DFT results

Q: What does PBEsol ΔSCF on r2SCAN+rVV10 geometries give for a C atom (bonded to 3 C) of intact adsorbed Sc(MeCp)3 on (101) surface of α-cristobalite SiO2 with a single-silanol density of 4.9 nm⁻² (coverage 0.61 per nm²) (remark: its lab check passed, but had no case like this; partly dissociated, with a bond stretched by over 18%)?
A: The C 1s BE (vs. E_vac of the adsorbate-free surface, one-point calibration to experiment) is 288.76 eV.